| Crystal | Space group | Method | σ_abs/V for a small spherical nanoparticle in water at λ = 400–700 nm [μm²/μm³] | σ_abs/V for a small spherical nanoparticle in water at λ = 700–1350 nm [μm²/μm³] |
|---|---|---|---|---|
| NdPdSb2 | P4/nmm | r2SCAN meta-GGA | 20 | 5.5 |